Simulation summary

When self-trapped holes (a peroxide at charge +2) in amorphous InGaZnO4 (cooled at 270 K/ps) (on atoms within a few Å of an O site at the top of the valence band, originally bonded to Zn at 1.94 Å, Zn at 1.99 Å, Zn at 2.00 Å, In at 2.22 Å) is calculated with DFT-HSE06 (remark: a learned potential made the glass; not checked against measurements, and a related check on crystals missed; a single hole may be bound too weakly; one site in one model; includes a lasting rearrangement of the glass), the Ec − ε(+2/+1) is 1.30 eV, the Ec − ε(+1/0) is 2.16 eV, the ε(+2/+1) − Ev is 1.31 eV and the ε(+1/0) − Ev is 0.45 eV.